RPBE on r²SCAN geometries run on Cl-exchanged α-quartz SiO₂(0001) (9.7 geminal silanols per nm², 9.7 OH→Cl exchanges per nm²), one impact of a neutral 25 eV Ar atom, impinging normally, impact parameters 1.93 Å (Cl, 0.7 Å above the top) and 0.54 Å (O, 1.4 Å below the top), slab 0 K (remark: not checked against measurements; a longer run might end differently; one trajectory, not a mean; too near zero to tell its sign) finished: lasting ΔE: relaxed slab with Ar and whatever it lost, at rest, minus pristine slab and free Ar = -0.01 eV
rev-vdW-DF2 run on elementary step CCHCHCO* + * → CHCHC* + CO* on Pt(111) (remark: this method missed its lab check) finished: activation energy from the adsorbed reactant = 0.82 eV
r²SCAN on HSE06 geometries run on α-aluminum(III) oxide, gallium–carbon complex (Ga_Al–C_Al), charge +2, spin 1/2, about C1 symmetry, nucleus: Ga with 5 O at 1.81 to 2.12 Å, part of the defect, 4.26 Å from the atom with the most spin finished: ⁶⁹Ga nuclear quadrupole coupling eQV_zz/h = 30.7 MHz, net spin within the atom's Voronoi cell = 0.000 electrons
r²SCAN+rVV10 run on non-crystalline LaAlO₃, one Kr atom, at the bottleneck in one periodic cell, closest contact 2.56 Å between Kr of the gas and O of the glass, opening centred 1.81 Å from the nearest atom of the undisturbed structure (remark: not checked against measurements; a learned potential made the glass; bonds of the glass change; what the saddle joins is unconfirmed; the barrier is only a lower bound for its path; a lower path may be missing) finished: permeation activation energy E_P (maximum along the most favorable pathway through the glass, measured from the free gas) = 3.30 eV, overall diffusion barrier along the optimal minimum-energy path (MEP) through the glass, referenced to the lowest-energy site = 2.27 eV, ZPE correction to the permeation barrier = 0.02 eV
r²SCAN+rVV10 run on hydroxylated m-ZrO₂(001) (7.5 bridging OH/nm²) after adsorption of 0.9 HF/nm², removal of one surface atom as H2O(g), simulation cell with a 1.07 nm² cross-section parallel to the surface (remark: not checked against measurements; an upper bound) finished: E_removal (easiest site found, any ligands from the surface) = 1.62 eV
LDA run on rock-salt MgO with 2 B for Mg and 1 Mg vacancy in 16 formula units, lowest arrangement found, stress-free, space group Fmm2, pseudocubic axes a ≤ b ≤ c, single domain at 0 K and fixed strain (remark: not checked against measurements; r2SCAN+rVV10 misses the rise in permittivity seen in real (Be,Mg)O films) finished: differential permittivity along c averaged over fields from −1 to +1 MV/cm = 11.2, c-axis induced polarization at E = 1 MV/cm = 0.90 μC/cm2, c-axis energy storage density (ESD) at 1 MV/cm = 0.45 J/cm³
harmonic transition-state theory on RPBE//rev-vdW-DF2 run on the reaction CH3CHCH2* → CH2CHCH2* + H* on Rh(100) finished: lg(k_fwd/s⁻¹) at 200 °C = 10.2, lg(k_fwd/s⁻¹) at 300 °C = 10.6, lg(k_fwd/s⁻¹) at 400 °C = 10.9, log10(k_rev/s⁻¹) at 300 °C, per site at unit coverages = 7.8, common logarithm of the reaction probability per molecule striking the surface from the gas at 300 °C = -3.0
r²SCAN run on RuO2 in P42/mnm, B trapped at a vacancy of Ru, B next to 3 O, including the vacancy's formation, B taken from α-rhombohedral B, removed Ru referred to the pure element (remark: not checked against measurements; run without spin, though r2SCAN would give the crystal moments) finished: solution energy without ZPE correction = -1.12 eV
optB86b-vdW run on PtSSe-on-PtS₂ bilayer with the PtSSe layer ordered Se-Pt-S upward, in the intermediate stacking midway between AbC AcB and AbC BaC, stacking listed bottom to top, anions in uppercase, layers strained to a common in-plane lattice constant (remark: not checked against measurements) finished: electrostatic potential jump from the vacuum below to the vacuum above = -529.9 mV
r²SCAN+rVV10 run on w-Ga₀.₆₇Sc₀.₃₃N(0001) capacitor (Pd(111) electrodes, shorted, V = 0), film thickness: 8 cation planes, alloy order: zigzag minority-cation chains, electrodes: fcc Pd strained to the film, interfaces: abrupt, single domain, plane order: tail to head of P (remark: not checked against measurements) finished: LDOS at E_F (cation plane 7) = 0.015 per eV per cation, LDOS at E_F (cation plane 8) = 0.031 per eV per cation
PBEsol on HSE06 geometries run on diamond cubic elemental silicon, magnesium interstitial, charge +1, spin 1/2, about Td symmetry, nucleus: Si with 4 Si at 2.35 to 2.36 Å, 9.74 Å from the atom with the most spin, mean of 12 alike (remark: probably depends on the cell's size; sensitive to the k-mesh; the isotropic part lacks core polarization) finished: ²⁹Si Fermi contact term = -3.62 MHz, b(²⁹Si) (A∥ = a + 2b) = -0.23 MHz
r²SCAN with HSE06 band edges run on diamond-cubic germanium in Fd3̄m, No. 227, substitutional iodine (remark: a charge may not be stable; this method missed its lab check) finished: lowest stable charge state = -1 e